DFT results

SevenNet-0 (machine-learned potential) gives a neutral Ti antisite on the Ta site (next to 12 Co, 2 Ta and 2 Ti) in intermetallic TiTa2NbCo8 (space group Pmm2) (24-atom cell, from the pure elements) an E_f of -0.29 eV.
HISS gives the intermetallic BaLa2Zn3(101) surface (space group P4/mmm) (14.3 Å film) a density of states within about 0.2 eV of the Fermi energy of 0.771 states/eV per atom.